Calculated properties

HfVS2Se2 in Pm, sheet, 1 layer
functional: HISS
magnetic moment: 0.21 μB/atom

Ag₂CuSnTe₄ in I-42m, neutral point defect Sn_Cu, 32-atom cell, from the pure elements
functional: PBEsol
formation energy: 0.21 eV

IrNiO4, (001) film, about 10 Å thick (on the ordered crystal's own axes)
functional: PBEsol
lattice constant a: 4.279 Å
lattice constant b: 5.385 Å
mean distance to the nearest neighbour: 1.861 Å
height between the outermost atoms: 9.081 Å

Ta₂MnFe in P4/mmm
functional: r2SCAN
lattice constant a: 3.056 Å
lattice constant c: 6.083 Å
density: 13.81 g/cm³
mean distance to the nearest neighbour: 2.640 Å
shortest distance between two atoms: 2.638 Å

IrCo₃Ni(11-20) in R3m, 7.7 Å film
functional: PBEsol
surface energy: 2.71 J/m2

BaLa₂O₄ in Cmcm, point defect P_O (next to 2 Ba and 2 La), 6.25% P
functional: PBEsol
net spin moment of the cell: 1 μB
largest spin moment on one atom: 0.505 μB

Cr₃Pd in Pm-3n
functional: SevenNet-l3i5 (machine-learned potential)
volume: 12.8 Å³/atom

HfGeN₂O(010) in Cc, 12.3 Å film
functional: HSE06
electron affinity: 2.58 eV

Ta₂NbC₃(10-10) in P-3m1, 5.4 Å film
functional: r2SCAN
work function: 4.23 eV

Ni₃Sn₂Sb₂ in P1, neutral point defect v_Ni (next to 2 Ni, 3 Sb and 3 Sn), 35-atom cell
functional: HSE06
density of states within about 0.4 eV of the Fermi level: 0.322 states/eV per atom

Rb₂AgCoCl₆(10-10) in P-3m1, 17.8 Å film
functional: TM
ionization potential: 4.98 eV

Sn₃PtS₈ in R-3m, 2D form, 1 layer
functional: rev-vdW-DF2
electron affinity: 5.12 eV

Nb₃Si₂ in P4/mbm, point defect Sc_Nb (6-fold site), 1 in 18
functional: HSE06
density of states within about 0.4 eV of the Fermi level: 0.409 states/eV per atom

Mg₃PtAl₃Ge₂ in P-62m
functional: PBEsol
density of states within about 0.2 eV of the Fermi level: 0.201 states/eV per atom
shear modulus (Hill average): 44.65 GPa
Young's modulus (Hill average): 114.1 GPa
elastic constant C11: 147.4 GPa
elastic constant C12: 46.84 GPa
elastic constant C13: 60.89 GPa

D019 Fe3Ge in P63/mmc, (10-11) surface, 6.0 Å film
functional: r2SCAN
magnetic moment: 2.10 μB/atom

Cs₄Fe₂O₅ in C2/c
functional: HISS
remark: not the ground state
calculated widest gap near the Fermi level: 3.681 eV
calculated gap between filled and empty levels: 3.681 eV
largest spin moment on one atom: 3.930 μB

Cd₂HgTe₃ in C2
functional: LDA
calculated widest gap near the Fermi level: 0.606 eV
calculated gap between filled and empty levels: 0.606 eV

SrSn₂Te₃ in Pmc2₁, neutral point defect Arᵢ, 24-atom cell
functional: HSE06
calculated widest gap near the Fermi level: 0.926 eV
calculated gap between filled and empty levels: 0.926 eV

Y₃PdAg₂(110) in P4/mmm, 5.0 Å film
functional: HSE06
work function: 3.07 eV

Sn₂Si₆C₇Ge in R3m, neutral point defect v_Sn (site 1 of 2), 48-atom cell
functional: GFN1-xTB (tight binding)
density of states within about 0.4 eV of the Fermi level: 0.204 states/eV per atom

CsCaSbBr6 in P312, (11-20) surface, 14.7 Å film
functional: r2SCAN
surface energy: 0.15 J/m2

Pd₂Au₃In₈(100) in Cmmm, 9.2 Å film
functional: LDA
surface energy: 0.89 J/m2

ScCuGa₂ in P4/mmm, point defect Ti_Sc, 1 in 8
functional: r2SCAN
lattice constant a: 3.981 Å
lattice constant c: 3.952 Å
mean distance from the doped site to its 12 nearest neighbours: 2.763 Å
change in volume per atom: -1.390 %

SnGe₁₁ in C222
functional: GFN1-xTB (tight binding)
density of states within about 0.4 eV of the Fermi level: 0.073 states/eV per atom

CaI2 in R-3m, sheet, 1 layer
functional: HSEsol
calculated band gap: 4.97 eV
measured: bulk CaI2 (P-3m1): band gap 6.0 eV

Chevrel-phase Mo₃Te₄
functional: optB88-vdW
calculated widest gap near the Fermi level: 0.844 eV
calculated gap between filled and empty levels: 0.050 eV
measured: band gap 0 eV (hR15, a metal, no gap)

KMgAgSe₂ in P2/c
functional: r2SCAN
formation energy: -1.07 eV/atom

MnFe₂Ni₃ in P4/nmm
functional: r2SCAN
remark: doubtful: it relaxed to a cell whose proportions differ from the given one's by over 8%
formation energy: -0.12 eV/atom

Y₆CSe₃S₂ in C2/m
functional: SCAN+rVV10
remark: doubtful: it includes the strain energy of another functional's geometry
formation energy: -1.98 eV/atom

NbO-type tungsten mononitride, neutral point defect v_W, 48-atom cell, N-rich
functional: PBEsol
formation energy: 3.45 eV

Zr₁₃Re₂Te₁₂ in Cm, far pair
functional: r²SCAN+D3(BJ)-ATM+SOC
density of states within about 0.4 eV of the Fermi level: 0.549 states/eV per atom

Sc₂Se in P6₃/mmc, point defect Ta_Sc, 1 in 16
functional: r2SCAN
density of states within about 0.4 eV of the Fermi level: 1.139 states/eV per atom